Calculated properties

Crystal	Symmetry	Case	Theory	Remark	Result
Ca5Ge3O	Fmmm	-	AM05	-	density of states within about 0.4 eV of the Fermi level 0.542 states/eV per atom
monoclinic Y5HfN6(010) surface	No. 12	thickness t = 10.1 Å	HSE12s	-	calculated band gap 0.00 eV
monoclinic GeSi2O6(001) surface	No. 15	thickness t = 9.0 Å	vdW-DF3-opt1	-	ionization energy 8.41 eV
RuIr2NiAl4	P4mm	(110) surface, 4.2 Å film	BLYP	-	work function 4.31 eV
Cd2HgS3	P63mc	Sb substituting for Cd (site 2 of 2), 1 in 12	DFT-HSE06	doubtful	calculated widest gap near the Fermi level 1.289 eV
TiSe	Pnma	(110) surface, 4.5 Å film	r2SCAN+SOC	-	calculated band gap 0.00 eV
HfNb2WN4	P-6m2	(11-20) surface, 5.9 Å film	DFT-HSE06	-	work function 3.94 eV
double perovskite Ca2FeSbO6	-	neutral Sb on the Fe site, 40 atoms per supercell, pure elements as reference	DFT-r2SCAN	not the ground state	formation energy 1.94 eV
trigonal SnGe5	No. 164	neutral Ge monovacancy (site 5 of 5), 36-atom simulation cell	DFT (LDA)	-	density of states within about 0.4 eV of the Fermi level 0.207 states/eV per atom
TaFeAs	Pnma	V substituting for Ta, 1 in 8	PET-OMat-S (machine-learned potential)	-	substitution energy 0.10 eV
Au2Sn	I4/mmm	-	PET-OMAD-S (machine-learned potential)	-	formation energy -0.10 eV per atom
GaAl2P3	P31m	Ge substituting for Ga, 1 in 6	DFT (LDA)	doubtful: it includes the strain energy of another functional's geometry	substitution energy 1.40 eV